DFT results

| Formula | System | Functional | Remark | Result |
|---|---|---|---|---|
| W_Ti substitutional defect at the (011) twin boundary in C54-type TiSi2 | substituting on the most compressed Ti site, one solute atom per 1.13 nm², with a the shortest axis and c the longest | r2SCAN meta-GGA | not checked against measurements | segregation energy from a substitutional site in bulk TiSi2 (negative if bound) 0.09 eV |
| Cl substituting for Si at the metastable form of the coincidence interface of C54 TiSi2(001) with N-terminated wurtzite AlN(000-1) | substituting for Si 0.8 Å from the interface plane, one solute atom per 0.79 nm², matched at 4:9 surface cells, rotated by 0.1°, AlN strained by 2.5% and 1.9%, with a the shortest axis and c the longest | r2SCAN meta-GGA | not checked against measurements; an idealized interface, with no sites tried inside the AlN; the clean interface may be only metastable | segregation energy from a substitutional site in bulk TiSi2 (negative if bound) -1.26 eV |
| S substituting for Ti at the coincidence interface of C54 TiSi2(001) with Ta-terminated WC-type TaN(0001) | one solute atom per 1.38 nm², matched at 7:19 surface cells, rotated by 4.2°, TaN strained by -1.2% and -1.8%, with a the shortest axis and c the longest | r2SCAN meta-GGA | not checked against measurements; an idealized interface, with no sites tried inside the TaN; the host has moments that may be an artifact; the solute relaxes over 1 Å off that site | segregation energy from a substitutional site in bulk TiSi2 (negative if bound) (most stable site) -3.06 eV |
| P substituting for Si at the coincidence interface of C54 TiSi2(001) with Ru(0001) | substituting on the most compressed Si site, one solute atom per 0.79 nm², matched at 1:3 surface cells, rotated by 29.9°, Ru strained by 2% and 1.4%, with a the shortest axis and c the longest | r2SCAN meta-GGA | not checked against measurements; an idealized interface, with no sites tried inside the Ru | segregation energy from a substitutional site in bulk TiSi2 (negative if bound) 0.37 eV |
| As substituting for Si at the coincidence interface of C54 TiSi2(001) with Ti-terminated TiN(111) | one solute atom per 1.38 nm², matched at 7:19 surface cells, rotated by 4.2°, TiN strained by -3.1% and -3.6%, with a the shortest axis and c the longest | r2SCAN meta-GGA | not checked against measurements; an idealized interface, with no sites tried inside the TiN; may not be fully relaxed; the host has moments that may be an artifact; the interface was relaxed in a higher electronic state | segregation energy from a substitutional site in bulk TiSi2 (negative if bound) (most stable site) -0.41 eV |
| B substituting for Si at the coincidence interface of C54 TiSi2(001) with two sheets of graphene | one solute atom per 0.59 nm², matched at 1:4 surface cells, rotated by 0.1°, graphene strained by -2.8% and -3.4%, with a the shortest axis and c the longest | rev-vdW-DF2 | not checked against measurements; an idealized interface, with no sites tried inside the graphene | segregation energy from a substitutional site in bulk TiSi2 (negative if bound) (most stable site) -1.21 eV |
| Al substituting for Ti at the coincidence interface of C54 TiSi2(001) with Si-terminated 3C-SiC(111) | 0.59 nm² per solute atom, 3:7 coincidence of surface unit cells, 10.7° in-plane rotation, strain in SiC of 1.6% and 1%, a-axis shortest and c-axis longest | DFT (PBEsol) | not checked against measurements; an idealized interface, with no sites tried inside the SiC | segregation energy from a substitutional site in bulk TiSi2 (negative if bound) (most stable site) -1.09 eV |
| P substituting for Si at the coherent interface of C54 TiSi2(001) with O-terminated α-quartz SiO2(0001) | one solute atom per 0.59 nm², matched at 1:1 surface cells, rotated by 0.1°, SiO2 strained by -2.9% and -3.4%, with a the shortest axis and c the longest | r2SCAN meta-GGA | not checked against measurements; an idealized interface, with no sites tried inside the SiO2 | segregation energy from a substitutional site in bulk TiSi2 (negative if bound) (most stable site) -0.34 eV |
| S substituting for Ti at the coincidence interface of C54 TiSi2(001) with bcc Ta(110) | substituting on the most open Ti site, one solute atom per 1.18 nm², matched at 6:15 surface cells, rotated by 10.7°, Ta strained by 1.6% and 0.2%, with a the shortest axis and c the longest | r2SCAN meta-GGA | not checked against measurements; an idealized interface, with no sites tried inside the Ta | segregation energy from a substitutional site in bulk TiSi2 (negative if bound) -3.26 eV |